Q: What does PET-MAD (a learned potential) give for a Σ = 9 (221) CSL boundary in copper containing an interstitial O atom at site 1 and S in place of the tightly packed host atom?
A: The segregation energy per defect is -0.54 eV and the excess volume is 1.28 Å.

Q: What does DFT-r2SCAN give for a Σ11(113) copper grain boundary containing interstitial carbon at position 1 in a 3-fold supercell?
A: The segregation energy per defect is -0.74 eV, the boundary energy is -0.0200 J/m², the excess volume is 0.234 Å and the specific resistance is 0.445 fΩ m².

Q: What does HSE06 (our DFT code, on a learned potential's structure, coarse mesh) give for the Ru (10-12) GB with V_Ru (loose site)?
A: The segregation energy per defect is -0.41 eV.

Q: What does r²SCAN (VASP, on a learned potential's structure, cutoff ev: 450, mesh ang: 32, semicore: True) give for a (11-23) grain boundary in Ru with its roomy atom taken out and O for its tight atom?
A: The segregation energy per defect is -1.25 eV and the boundary energy is 2.07 J/m².

Task: estimate the DFT-r2SCAN result for the Cu Σ11(113) GB with S substituted at its most open site.
Answer: segregation energy per defect -0.22 eV, boundary energy 0.0200 J/m² and excess volume 1.66 Å

Q: What does PET-MAD (a learned potential) give for the C-doped Mo Σ5(310) GB (tight-site substitution)?
A: The segregation energy per defect is -2.12 eV and the excess volume is 0.386 Å.

Q: What does DFT-r2SCAN give for a (10-13) Ru grain boundary containing one C atom in each of interstitial voids 1 and 3?
A: The segregation energy per defect is -0.83 eV, the boundary energy is -0.4 J/m², the excess volume is 0.538 Å and the specific resistance is 0.663 fΩ m².

Task: estimate the DFT-r2SCAN result for a Σ27(115) grain boundary in Co with O in hole 1.
Answer: segregation energy per defect -1.03 eV, boundary energy 0.0400 J/m², excess volume 0.511 Å and specific resistance 0.901 fΩ m²

Task: estimate the DFT-r2SCAN result for a Σ13(320) grain boundary in Cu (second structure) with O at interstitial site 1.
Answer: segregation energy per defect -0.94 eV, boundary energy 0.57 J/m² and excess volume 0.375 Å

Task: estimate the DFT-r2SCAN result for a Σ3(111) twin boundary in cobalt with nitrogen replacing the host atom at the small-volume site in a 4-fold supercell.
Answer: segregation energy per defect 0.82 eV, boundary energy 0.76 J/m², excess volume 0.537 Å and specific resistance 0.9 fΩ m²

Task: estimate the LDA (VASP, on a learned potential's structure, mesh ang: 32) result for a Σ7(123) iridium grain boundary with co-segregated interstitial phosphorus (site 2) and interstitial nitrogen (site 3).
Answer: segregation energy per defect -1.66 eV

Task: estimate the r²SCAN (our DFT code, on a learned potential's structure, mesh ang: 32) result for a Σ9(114) grain boundary in Mo with O for its tight atom.
Answer: segregation energy per defect -1.95 eV

Task: estimate the r²SCAN (our DFT code, on a learned potential's structure, coarse mesh) result for a Σ3(111) grain boundary in Mo with S in hole 1 and S in hole 3.
Answer: segregation energy per defect -2.23 eV

Q: What does r²SCAN (our DFT code, on a learned potential's structure, mesh ang: 32) give for a (10-12) grain boundary in Ru with S for its tight atom?
A: The segregation energy per defect is -1.72 eV.

Q: What does r²SCAN (VASP, on a learned potential's structure, mesh ang: 32, spin orbit: True) give for a Σ11(113) grain boundary in Ir with P for its roomy atom?
A: The segregation energy per defect is -1.54 eV and the boundary energy is -1.47 J/m².

Q: What does r²SCAN (our DFT code, on a learned potential's structure, coarse mesh) give for Mo Σ11(332) GB + O_Mo (loose site) + S_Mo (tight site)?
A: The segregation energy per defect is -1.60 eV.